First-principles data

Task: estimate the r2SCAN+D3(BJ) result for TaHfSi2O8 (space group C2/m, no. 12) ((100) in-plane biaxial strain of -0.75%).
Answer: lattice parameter a 14.66 Å, b-axis lattice constant 2.883 Å, length of lattice vector c 6.874 Å, density ρ 6.217 g/cc, ⟨dNN⟩ 1.763 Å and shortest Ta–neighbor distance in the first coordination shell 1.954 Å

Task: estimate the EAM (force field) result for W4Mo3 (space group Fmm2) (+1% uniaxial strain along [010]).
Answer: V/N 15.9 Å3/atom

Q: What does DFT (r2SCAN) give for D022 VPt3 (space group I4/mmm)?
A: The theoretical bandgap energy is 0.00 eV.

Q: What does PET-OMat-S (machine-learned potential) give for MgPbSSe (space group Pmm2, no. 25)?
A: The V/N is 31.1 Å3/atom.

Task: estimate the DFT (PBE) result for a two-dimensional crystal of ReWNbS6 (-0.5% in-plane uniaxial strain perpendicular to the shortest lattice vector).
Answer: ionization potential (IP) 5.73 eV

Q: What does SevenNet-l3i5 (machine-learned potential) give for Ba3SiO (space group Pm-3m, no. 221)?
A: The ΔHf is -1.17 eV per atom.

Q: What does MACE-MPA-0 (machine-learned potential) give for Ca2Si2AsP2Cl3 (space group Cm) (remark: without LO-TO splitting)?
A: The highest phonon wavenumber at q = 0 (without LO–TO splitting) is 435 cm-1.

Task: estimate the DFT (LDA) result for Si3C (space group P-4m2, no. 115) (remark: without LO-TO splitting).
Answer: highest phonon wavenumber at q = 0 (without LO–TO splitting) 640 cm-1